DD-PBE0 predicts that an O vacancy holding one H in amorphous In-Sn oxide (In:Sn = 5:1) (mean over sites) (remark: a learned potential made the glass; not checked against measurements; in r2SCAN it would probably ionise first at most sites) has a lowest single-hop barrier (charge +1, H moves among the metals) of 1.63 eV.
HSE06 (relaxed in HSE06) predicts that substitutional Cl at the O site in a-InGaZnO with In:Ga:Zn = 5:1:6 (averaged over sites) (remark: a learned potential made the glass; not checked against measurements; a lower hop is often missed; one hop doesn't show how mobile it is; the sites that gave a value needn't be typical) has a lowest single-hop barrier (charge +1, Cl moves to another place) of 1.52 eV.
HSE06 gives interstitial fluorine in amorphous indium gallium zinc oxide (In:Ga:Zn = 2:2:1) (mean over 4 sites with 3 In around the defect's anion) (remark: a learned potential made the glass; not checked against measurements; a lower hop is often missed; one hop doesn't show how mobile it is) a lowest single-hop barrier (charge -1, F moves to another place) of 0.78 eV.
HSE06 (relaxed in HSE06) gives a-In-Ga-O (In:Ga = 1:5) containing an O_i defect (averaged over sites) (remark: a learned potential made the glass; not checked against measurements; it may sooner change its charge at most sites; a lower hop is often missed) a lowest single-hop barrier (charge 0, the O-O bond passes to another pair of O) of 1.43 eV.